First-principles data

With optB88-vdW, we obtain for Cl₂Cs (I4/mmm, #139) (-1.5% uniaxial strain along [100], other dimensions held) an energy relative to the unstrained structure of 0.599 meV atom⁻¹ and a uniaxial tensile stress (negative in compression) of -0.343 GPa.

Calculations on Cs₃KLi₂P₂ (Pm, #6) (+1.12% shear strain between [001] and [010]) with DFT-PBEsol yield an energy relative to the unstrained structure of 0.108 meV atom⁻¹ and a shear stress τ of 0.096 GPa.

Calculations on Al6PAs5 (C222) (+1.5% biaxial strain in the (001) plane) with GFN1-xTB (tight binding) yield an energy relative to the unstrained structure of 2.361 meV atom⁻¹ and an avg. in-plane stress (+ = tension) of 1.136 GPa.

With DFT-r2SCAN, we obtain for AlGa₂Ir₃ (P4/mmm, #123) (+1.5% biaxial strain in the (001) plane) an energy relative to the unstrained structure of 7.300 meV atom⁻¹ and an avg. in-plane stress (+ = tension) of 5.176 GPa.

Calculations on Al₂As₃Ga₂Sb (Pmm2, #25) (+1.5% biaxial strain in the (001) plane, other dimensions held) with DFT-r2SCAN yield an energy relative to the unstrained structure of 5.165 meV atom⁻¹ and an avg. in-plane stress (+ = tension) of 2.193 GPa.

Calculations on CuSiO3 (Pmma) (-3% uniaxial strain along [010]) with PET-OMat-S+D3(BJ) (machine-learned potential) (remark: not the ground state) yield an energy relative to the unstrained structure of 10.32 meV atom⁻¹ and a uniaxial tensile stress (negative in compression) of -9.580 GPa.

With DFT-r2SCAN, we obtain for Al₂GaN₄Sc (Cmmm, #65) (+2.4% uniaxial strain along [100]) an energy relative to the unstrained structure of 6.262 meV atom⁻¹ and a uniaxial tensile stress (negative in compression) of 8.816 GPa.

Calculations on D019 Co₃W (+3% biaxial strain in the (10-10) plane, other dimensions held) with CHGNet 0.3.0 (machine-learned potential) yield an energy relative to the unstrained structure of 31.10 meV atom⁻¹ and an avg. in-plane stress (+ = tension) of 13.47 GPa.

With DFT-PBEsol, we obtain for MgSSeZn (R3m, #160) (-2.4% biaxial strain in the (10-10) plane, other dimensions held) an energy relative to the unstrained structure of 12.98 meV atom⁻¹ and an avg. in-plane stress (+ = tension) of -3.686 GPa.

Calculations on trigonal Se (P3121) (+2% uniaxial strain along [0001]) with rVV10 yield an energy relative to the unstrained structure of 1.958 meV atom⁻¹ and a uniaxial tensile stress (negative in compression) of 1.195 GPa.

With optPBE-vdW, we obtain for CdMgSTe (P3m1, #156) (+0.5% uniaxial strain along [0001]) an energy relative to the unstrained structure of 0.102 meV atom⁻¹ and a uniaxial tensile stress (negative in compression) of 0.265 GPa.

With HISS, we obtain for GeMg₄Mn₄Si₃ (I4mm, #107) (+1.5% uniaxial strain along [110], other dimensions held) (remark: not the ground state; doubtful) an energy relative to the unstrained structure of 1.420 meV atom⁻¹ and a uniaxial tensile stress (negative in compression) of 1.783 GPa.

Calculations on ordered ZnS₀.₂₅Se₀.₇₅ (I4̄2m, #121) (+2% uniaxial strain along [001]) with r2SCAN+rVV10+SOC yield an energy relative to the unstrained structure of 1.437 meV atom⁻¹ and a uniaxial tensile stress (negative in compression) of 1.091 GPa.

With SevenNet-l3i5 (machine-learned potential), we obtain for Ag₂Cu₂LaLuZn₆ (Imm2, #44) (-0.8% biaxial strain in the (010) plane) an energy relative to the unstrained structure of 0.848 meV atom⁻¹ and an avg. in-plane stress (+ = tension) of -0.966 GPa.

Calculations on YbCo2 (Fd-3m) (+3% biaxial strain in the (001) plane) with DFT-HSE06 (remark: doubtful) yield an energy relative to the unstrained structure of -119.0 meV atom⁻¹ and an avg. in-plane stress (+ = tension) of -2.006 GPa.

With DFT-r2SCAN, we obtain for Bi5SbWO12 (P1) (+3% biaxial strain in the (010) plane) an energy relative to the unstrained structure of 8.491 meV atom⁻¹ and an avg. in-plane stress (+ = tension) of 2.662 GPa.